Calculated properties

## Pb2Cd4Se3Te3 (space group Cm)
HSE06 hybrid DFT results
calculated band gap: 1.45 eV

## MgIn₂SnAs₄ (space group Fmm2, no. 42)
HSE06 hybrid DFT results
volume: 28.0 Å³/atom

## ordered Si₀.₅Sn₀.₅ (space group I4̄, no. 82), biaxially strained by +1.6% in the (001) plane
SevenNet-l3i5 (machine-learned potential) results
energy relative to the unstrained cell: 3.349 meV/atom
mean in-plane stress, positive in tension: 1.210 GPa

## TiMo₂TaSi₄ (space group Pmm2, no. 25)
LAK results
remark: doubtful: it includes the strain energy of another functional's geometry
formation energy: -0.22 eV/atom